DFT results

compound; method; remark; result
Ge22Sb18Se60 glass; r2SCAN+rVV10; "a learned potential made the glass; this method failed its lab check; its conductivities tend to be low"; Allen-Feldman thermal conductivity (600 K) 0.158 W/(m K)
amorphous Ge32Te60Se8; r2SCAN+rVV10; "a learned potential made the glass; this method failed its lab check; its conductivities tend to be low"; Allen-Feldman thermal conductivity (600 K) 0.134 W/(m K)
(ZnO)0.8(SiO2)0.2 glass; r2SCAN+rVV10; "a learned potential made the glass; this method failed its lab check; its conductivities tend to be low"; "Allen-Feldman thermal conductivity (100 K) 0.434 W/(m K); Allen-Feldman thermal conductivity (150 K) 0.545 W/(m K); Allen-Feldman thermal conductivity (200 K) 0.615 W/(m K); Allen-Feldman thermal conductivity (250 K) 0.662 W/(m K); Allen-Feldman thermal conductivity (400 K) 0.738 W/(m K); Allen-Feldman thermal conductivity (500 K) 0.762 W/(m K)"
amorphous Al41Mg27Hf18Si14 oxide; r2SCAN+rVV10; "a learned potential made the glass; this method failed its lab check; its conductivities tend to be low"; Allen-Feldman thermal conductivity (600 K) 1.22 W/(m K)
(SiO2)0.73(GeO2)0.27 glass; r2SCAN+rVV10; "a learned potential made the glass; the cells have voids; this method failed its lab check; its conductivities tend to be low"; Allen-Feldman thermal conductivity (600 K) 0.909 W/(m K)
As14Sb36Se50 glass; r2SCAN+rVV10; "a learned potential made the glass; this method failed its lab check; its conductivities tend to be low"; Allen-Feldman thermal conductivity (600 K) 0.166 W/(m K)
amorphous C36Si29H26N9 at 1.934 g/cm³; r2SCAN+rVV10; "a learned potential made the glass; this method failed its lab check; its conductivities tend to be low"; Allen-Feldman thermal conductivity (600 K) 0.819 W/(m K)
(SnO2)0.817(In2O3)0.112(Ga2O3)0.071 glass; r2SCAN+rVV10; "a learned potential made the glass; this method failed its lab check; its conductivities tend to be low"; "Allen-Feldman thermal conductivity (100 K) 0.431 W/(m K); Allen-Feldman thermal conductivity (150 K) 0.578 W/(m K); Allen-Feldman thermal conductivity (200 K) 0.681 W/(m K); Allen-Feldman thermal conductivity (250 K) 0.753 W/(m K); Allen-Feldman thermal conductivity (400 K) 0.867 W/(m K); Allen-Feldman thermal conductivity (500 K) 0.901 W/(m K)"
amorphous Al50Hf50 oxynitride with 50% N; r2SCAN+rVV10; "a learned potential made the glass; this method failed its lab check; its conductivities tend to be low"; Allen-Feldman thermal conductivity (600 K) 0.925 W/(m K)
(ZnO)0.81(In2O3)0.19 glass; r2SCAN+rVV10; "a learned potential made the glass; this method failed its lab check; its conductivities tend to be low"; Allen-Feldman thermal conductivity (600 K) 0.878 W/(m K)
amorphous Si74H26 at 2.096 g/cm³; r2SCAN+rVV10; "a learned potential made the glass; this method failed its lab check; its conductivities tend to be low"; Allen-Feldman thermal conductivity (600 K) 0.603 W/(m K)
(TiO2)0.58(HfO2)0.37(GeO2)0.05 glass; r2SCAN+rVV10; "a learned potential made the glass; this method failed its lab check; its conductivities tend to be low"; "Allen-Feldman thermal conductivity (100 K) 0.417 W/(m K); Allen-Feldman thermal conductivity (150 K) 0.610 W/(m K); Allen-Feldman thermal conductivity (200 K) 0.757 W/(m K); Allen-Feldman thermal conductivity (250 K) 0.865 W/(m K); Allen-Feldman thermal conductivity (400 K) 1.05 W/(m K); Allen-Feldman thermal conductivity (500 K) 1.10 W/(m K)"
(ZnO)0.623(Al2O3)0.15(GeO2)0.18(In2O3)0.048 glass; r2SCAN+rVV10; "a learned potential made the glass; this method failed its lab check; its conductivities tend to be low"; "Allen-Feldman thermal conductivity (100 K) 0.428 W/(m K); Allen-Feldman thermal conductivity (150 K) 0.559 W/(m K); Allen-Feldman thermal conductivity (200 K) 0.648 W/(m K); Allen-Feldman thermal conductivity (250 K) 0.709 W/(m K); Allen-Feldman thermal conductivity (400 K) 0.808 W/(m K); Allen-Feldman thermal conductivity (500 K) 0.840 W/(m K)"
amorphous Ge17In12Te71; r2SCAN+rVV10; "a learned potential made the glass; this method failed its lab check; its conductivities tend to be low"; Allen-Feldman thermal conductivity (600 K) 0.133 W/(m K)
(SnO2)0.438(ZnO)0.438(Ga2O3)0.124 glass; r2SCAN+rVV10; "a learned potential made the glass; this method failed its lab check; its conductivities tend to be low"; Allen-Feldman thermal conductivity (600 K) 0.954 W/(m K)
amorphous Ga39Zn39In22 oxide; r2SCAN+rVV10; "a learned potential made the glass; this method failed its lab check; its conductivities tend to be low"; "Allen-Feldman thermal conductivity (100 K) 0.458 W/(m K); Allen-Feldman thermal conductivity (150 K) 0.588 W/(m K); Allen-Feldman thermal conductivity (200 K) 0.674 W/(m K); Allen-Feldman thermal conductivity (250 K) 0.733 W/(m K); Allen-Feldman thermal conductivity (400 K) 0.823 W/(m K); Allen-Feldman thermal conductivity (500 K) 0.850 W/(m K)"
amorphous Al41Si26Mg19Sr14 oxide; r2SCAN+rVV10; "a learned potential made the glass; this method failed its lab check; its conductivities tend to be low"; Allen-Feldman thermal conductivity (600 K) 1.14 W/(m K)
Si33Te67 glass; r2SCAN+rVV10; "a learned potential made the glass; this method failed its lab check; its conductivities tend to be low"; Allen-Feldman thermal conductivity (600 K) 0.120 W/(m K)
(Al2O3)0.562(SiO2)0.344(BaO)0.094 glass; r2SCAN+rVV10; "a learned potential made the glass; this method failed its lab check; its conductivities tend to be low"; Allen-Feldman thermal conductivity (600 K) 1.36 W/(m K)
(Ta2O5)0.59(Y2O3)0.22(La2O3)0.19 glass; r2SCAN+rVV10; "a learned potential made the glass; this method failed its lab check; its conductivities tend to be low"; "Allen-Feldman thermal conductivity (100 K) 0.376 W/(m K); Allen-Feldman thermal conductivity (150 K) 0.500 W/(m K); Allen-Feldman thermal conductivity (200 K) 0.590 W/(m K); Allen-Feldman thermal conductivity (250 K) 0.655 W/(m K); Allen-Feldman thermal conductivity (400 K) 0.762 W/(m K); Allen-Feldman thermal conductivity (500 K) 0.796 W/(m K)"
amorphous Hf85Al15 oxynitride with 13% N; r2SCAN+rVV10; "a learned potential made the glass; this method failed its lab check; its conductivities tend to be low"; "Allen-Feldman thermal conductivity (100 K) 0.381 W/(m K); Allen-Feldman thermal conductivity (150 K) 0.530 W/(m K); Allen-Feldman thermal conductivity (200 K) 0.648 W/(m K); Allen-Feldman thermal conductivity (250 K) 0.737 W/(m K); Allen-Feldman thermal conductivity (400 K) 0.887 W/(m K); Allen-Feldman thermal conductivity (500 K) 0.935 W/(m K)"
an amorphous solid of 28.7% BaO, 27.9% Bi2O3, 43.3% SiO2 by moles; r2SCAN+rVV10; "a learned potential made the glass; this method failed its lab check; its conductivities tend to be low"; "Allen-Feldman thermal conductivity (100 K) 0.280 W/(m K); Allen-Feldman thermal conductivity (150 K) 0.348 W/(m K); Allen-Feldman thermal conductivity (200 K) 0.392 W/(m K); Allen-Feldman thermal conductivity (250 K) 0.422 W/(m K); Allen-Feldman thermal conductivity (400 K) 0.473 W/(m K); Allen-Feldman thermal conductivity (500 K) 0.491 W/(m K)"
(Bi2O3)0.63(Nb2O5)0.25(Al2O3)0.12 glass; r2SCAN+rVV10; "a learned potential made the glass; this method failed its lab check; its conductivities tend to be low"; Allen-Feldman thermal conductivity (600 K) 0.628 W/(m K)
amorphous Ge25Sn12Te63; r2SCAN+rVV10; "a learned potential made the glass; this method failed its lab check; its conductivities tend to be low"; Allen-Feldman thermal conductivity (600 K) 0.150 W/(m K)
(Ta2O5)0.367(Al2O3)0.3(HfO2)0.217(SiO2)0.117 glass; r2SCAN+rVV10; "a learned potential made the glass; this method failed its lab check; its conductivities tend to be low"; "Allen-Feldman thermal conductivity (100 K) 0.351 W/(m K); Allen-Feldman thermal conductivity (150 K) 0.486 W/(m K); Allen-Feldman thermal conductivity (200 K) 0.585 W/(m K); Allen-Feldman thermal conductivity (250 K) 0.660 W/(m K); Allen-Feldman thermal conductivity (400 K) 0.790 W/(m K); Allen-Feldman thermal conductivity (500 K) 0.834 W/(m K)"
amorphous Zr42Al23Hf18Si17 oxide; r2SCAN+rVV10; "a learned potential made the glass; this method failed its lab check; its conductivities tend to be low"; Allen-Feldman thermal conductivity (600 K) 1.09 W/(m K)
As34Sb8Te58 glass; r2SCAN+rVV10; "a learned potential made the glass; this method failed its lab check; its conductivities tend to be low"; "Allen-Feldman thermal conductivity (100 K) 0.133 W/(m K); Allen-Feldman thermal conductivity (150 K) 0.137 W/(m K); Allen-Feldman thermal conductivity (200 K) 0.139 W/(m K); Allen-Feldman thermal conductivity (250 K) 0.140 W/(m K); Allen-Feldman thermal conductivity (400 K) 0.141 W/(m K); Allen-Feldman thermal conductivity (500 K) 0.141 W/(m K)"
(Ta2O5)0.272(HfO2)0.529(Sc2O3)0.199 glass; r2SCAN+rVV10; "a learned potential made the glass; this method failed its lab check; its conductivities tend to be low"; Allen-Feldman thermal conductivity (600 K) 0.929 W/(m K)
(SiO2)0.83(P2O5)0.105(Y2O3)0.064 glass; r2SCAN+rVV10; "a learned potential made the glass; this method failed its lab check; its conductivities tend to be low"; "Allen-Feldman thermal conductivity (100 K) 0.399 W/(m K); Allen-Feldman thermal conductivity (150 K) 0.536 W/(m K); Allen-Feldman thermal conductivity (200 K) 0.631 W/(m K); Allen-Feldman thermal conductivity (250 K) 0.702 W/(m K); Allen-Feldman thermal conductivity (400 K) 0.833 W/(m K); Allen-Feldman thermal conductivity (500 K) 0.883 W/(m K)"
(ZnO)0.69(WO3)0.19(GeO2)0.12 glass; r2SCAN+rVV10; "a learned potential made the glass; this method failed its lab check; its conductivities tend to be low"; Allen-Feldman thermal conductivity (600 K) 0.690 W/(m K)
(Ta2O5)0.6(Nb2O5)0.4 glass; r2SCAN+rVV10; "a learned potential made the glass; this method failed its lab check; its conductivities tend to be low"; Allen-Feldman thermal conductivity (600 K) 0.834 W/(m K)
(La2O3)0.7(Ta2O5)0.3 glass; r2SCAN+rVV10; "a learned potential made the glass; this method failed its lab check; its conductivities tend to be low"; "Allen-Feldman thermal conductivity (100 K) 0.394 W/(m K); Allen-Feldman thermal conductivity (150 K) 0.520 W/(m K); Allen-Feldman thermal conductivity (200 K) 0.608 W/(m K); Allen-Feldman thermal conductivity (250 K) 0.668 W/(m K); Allen-Feldman thermal conductivity (400 K) 0.760 W/(m K); Allen-Feldman thermal conductivity (500 K) 0.787 W/(m K)"